{"formula": "FeN3O3Br", "sg": "P63mc", "case": "at a pressure of 2 GPa", "xc": "LDA", "mean atomic volume [A^3/atom]": 14}
{"formula": "Hf3V2In3", "sg": "Immm", "xc": "PBEsol", "mean atomic volume [A^3/atom]": 19}
{"formula": "tantalum niobium tungsten carbide TaNb6WC4", "sg": "P3m1", "case": "at a pressure of 8 GPa", "xc": "LDA", "density of states N(E) averaged over approximately E_F ± 0.4 eV [states/eV per atom]": 0.454}
{"formula": "calcium lanthanum indium sulfide Ca2LaInS4", "sg": "P2/m", "xc": "r²SCAN0", "calculated energy gap [eV]": 1.2}
{"formula": "intermetallic Mn3Pt5", "sg": "P2/m", "case": "+1% biaxial strain in (001), no Poisson relaxation", "xc": "PBEsol", "average nearest-neighbor distance ⟨d_NN⟩ [angstrom]": 2.687, "smallest first-neighbour distance of manganese [angstrom]": 2.661, "longest center-to-vertex distance in the Mn coordination polyhedron [angstrom]": 2.784}
{"formula": "lanthanum chromium hydride LaCrH6", "sg": "R-3m", "xc": "r²SCANh", "mean atomic volume [A^3/atom]": 10}
{"formula": "YPdAl5", "sg": "P4/mmm", "xc": "HSE06", "remark": "without LO-TO splitting", "top zone-centre optical mode [1/cm]": 347}
{"formula": "TaNbN2", "sg": "Imm2", "case": "-3% biaxial strain in the (001) plane, other dimensions held", "xc": "vdW-DF2", "electron effective mass [m0]": 0.46}
{"formula": "ordered GeS0.5Te0.5", "sg": "I-42d", "xc": "PBEsol", "density of states N(E) averaged over approximately E_F ± 0.2 eV [states/eV per atom]": 0.372}
{"formula": "Co2S", "sg": "Cmcm", "case": "at 8 GPa", "xc": "r²SCAN+D3(BJ)", "longest center-to-vertex distance in the S coordination polyhedron [angstrom]": 2.139, "relative change in volume ΔV/V_0 [%]": -8.693}
{"formula": "intermetallic HfAu5Zn4", "sg": "P4/mmm", "xc": "r2SCAN", "calculated energy gap [eV]": 0.0}
{"formula": "In2AlPAs2", "sg": "Pm", "case": "-1% uniaxial strain along [001]", "xc": "r2SCAN", "longest center-to-vertex distance in the Al coordination polyhedron [angstrom]": 2.554, "average strain perpendicular to the loading direction [%]": 0.227}
{"formula": "barium tin telluride Ba2SnTe3", "sg": "C2/c", "case": "biaxially strained by -0.75% in the (001) plane", "xc": "r2SCAN", "remark": "doubtful", "electron effective mass [m0]": 0.29}
{"formula": "rubidium thallium scandium selenide RbTlSc2Se4", "sg": "P-6m2", "xc": "SevenNet-0 (machine-learned potential)", "formation energy [eV atom⁻¹]": -1.4}
{"formula": "ruthenium germanide RuGe4", "sg": "P3121", "xc": "PET-OMat-S (machine-learned potential)", "bulk elastic modulus [GPa]": 99}
{"formula": "intermetallic HfIr8", "sg": "I4/mmm", "xc": "r2SCAN", "density ρ [g/cm^3]": 21.38, "average nearest-neighbor distance ⟨d_NN⟩ [angstrom]": 2.733, "cell length a [angstrom]": 8.272, "unit cell dimension c [angstrom]": 3.897, "⟨d_NN⟩ (Hf site, 12-fold coordination) [angstrom]": 2.769}